Task: estimate the DFT (PBEsol) result for orthorhombic ordered W0.5Mo0.5N [Pmm2, no. 25] (+3% isotropic strain within the (010) plane) (remark: doubtful: it includes the strain energy of another functional's geometry).
Answer: energy relative to the unstrained cell 58.82 meV/atom

Task: estimate the vdW-DF2 result for ZnGa2S4 [I-42m] (remark: doubtful: it includes the strain energy of another functional's geometry).
Answer: energy relative to the I-4 structure 7.45 meV/atom